Simulation summary

formula & system & functional & remark & isotropic ²⁷Al hyperfine coupling a [MHz] & axial ²⁷Al hyperfine coupling b (A∥ = a + 2b) [MHz] \\
\hline
sapphire (Al$_2$O$_3$) & defect pair of a silicon dopant on an aluminum site and a missing aluminum atom (Si$_\text{Al}$–V$_\text{Al}$), charge 0, spin 1, about C1 symmetry, nucleus: Al with 6 O at 1.82 to 2.00 Å, 1.94 Å from the atom with the most spin & r²SCAN on HSE06 geometries & the isotropic part lacks core polarization & -10.4 & 0.50 \\
AlN & defect pair of an oxygen dopant on a nitrogen site and a missing nitrogen atom (O$_\text{N}$–V$_\text{N}$), charge -1, spin 1/2, about Cs symmetry, nucleus: Al with 3 N at 1.91 to 1.95 Å, 2.65 Å from the atom with the most spin, mean of 2 alike & r²SCAN on HSE06 geometries & the isotropic part lacks core polarization & 328 & 19.5 \\